Simulation summary

crystal; symmetry; system; theory; result
Ta3Ru5B2; P4/mbm; -1.2% uniaxial strain along [110]; DFT (r2SCAN); DOS near E_F (about ±0.4 eV) 0.211 states/eV per atom
CuLaSrO₄; Cmcm; -; DFT (r2SCAN); "DOS near E_F (about ±0.4 eV) 0.246 states/eV per atom; E − E(I4mm ordering) 2.347 meV atom⁻¹"
TaMo3S8; P-6m2; +4.5% biaxial strain in the (0001) plane, other dimensions held; vdW-DF-cx; "DOS near E_F (about ±0.4 eV) 0.198 states/eV per atom; E_strained − E_unstrained 58.54 meV atom⁻¹; mean in-plane stress σ_∥ (positive = tensile) 10.61 GPa"
Nb₅TaAsP₅; Cm; strained +0.75% in shear between [001] and [010]; rSCAN; DOS near E_F (about ±0.4 eV) 0.225 states/eV per atom